{"compound": "O₅SrTeZn", "space_group": "C2/c, no. 15", "method": "SevenNet-0 (machine-learned potential)", "highest Γ-point phonon frequency of the simulation cell [cm⁻¹]": 731.9}
{"compound": "Al₄HfNi₅", "space_group": "P4/mmm, no. 123", "method": "HSE", "calculated band gap [eV]": 0.00}